Computed values

DFT (r2SCAN) run on CePu2O6 (P-3m1, no. 164) finished: net magnetization = 0.89 μB per atom
r2SCAN+rVV10 shifted to the HSE06 gap run on InIBr (C2, no. 5) finished: long-wavelength refractive index = 2.12, electronic dielectric constant = 4.51, index of refraction n for 589 nm light = 2.25, Δn (long-wavelength limit) = 0.034, Δn at 589 nm = 0.035, Abbe number V_d = 11
r2SCAN+rVV10 run on Cs6Br5Cl (C2/m, no. 12) finished: NN Cs–Cl separation = 3.51 Å, NN Cs–Br separation = 3.58 Å
DFT (r2SCAN) run on Zr6CoGa2 (P-62m, no. 189) finished: average QTAIM charge of Zr = 0.91 e, average QTAIM charge of Co = -2.10 e, average QTAIM charge of Ga = -1.67 e
DFT (r2SCAN) run on Pd3PtAl3Si (R3, no. 146) finished: E_f = -0.87 eV per atom
DFT (r2SCAN) run on η-carbide Mo6Fe6C finished: net magnetization = 1.06 μB per atom
DFT (r2SCAN) run on Ba3LaAg4 (Pm, no. 6) finished: number of 4d electrons per silver atom in filled states = 9.9, centre of gravity of the occupied Ag 4d states with respect to the Fermi energy = -5.00 eV
DFT (r2SCAN) run on Ni3Si2 (Fdd2, no. 43) finished: E_f = -0.43 eV per atom [observed: Ni3Si2 (Cmc21): formation enthalpy -0.4815 eV/atom (298 K)]
hybrid DFT (HSE06) run on RbGaO2 (I-42d) finished: theoretical band gap = 4.84 eV
DFT (r2SCAN) run on YBi2SbO8 (Cmmm, no. 65) finished: unscreened Drude ħω_p = 2.00 eV, lowest bare plasma energy over all polarisations = 0.84 eV, lowest plasmon excitation energy = 1.55 eV, energy width of the transparent range above the plasmon = 0.56 eV, percentage of solar radiation absorbed by an opaque slab = 75 %, luminous transmittance T_lum for a 10 nm thin film = 84 %
DFT (r2SCAN) run on Pd2Cu2Zn7 (Imm2, no. 44) finished: E_f = -0.24 eV per atom
DFT (r2SCAN) run on monoclinic barium bismuthate (C2/m, no. 12) finished: m*_h,b = 0.49 mₑ, effective hole mass along a direction tilted 2° from the c axis = 0.49 mₑ, hole eff. mass (2° from bc-plane normal) = 2.6 mₑ
r2SCAN+rVV10 run on SrCa2SnSe4 (P2/m, no. 10) finished: E_f = -1.84 eV per atom
DFT (r2SCAN) run on Sr3W2N6 (I4/mmm, no. 139) finished: ω_p = 2.15 eV, r.m.s. Fermi speed = 5.14 ×10⁵ m/s, ρ·λ = 66.1 ×10⁻¹⁶ Ω m², lowest Drude plasma frequency = 0.08 eV, plasma frequency along the direction where it is highest = 2.63 eV, resistivity scaling figure of merit ρλ for the best axis = 44.1 ×10⁻¹⁶ Ω m²
r2SCAN+rVV10 run on Cs2ReCl5F (I4mm, no. 107) finished: AFM ordering temperature (T_N) = 7.6 K, molecular-field ordering temperature = 19 K, Curie-Weiss temperature θ_CW = -33 K, spin-wave bandwidth = 4.5 meV, highest magnon speed = 3.4 km/s
r2SCAN+rVV10 run on C5H4BrClCuN (P21/c, no. 14) finished: effective electron mass in the b direction = 3.9 mₑ, electron effective mass in a direction tilted 19 degrees from the a axis = 40 mₑ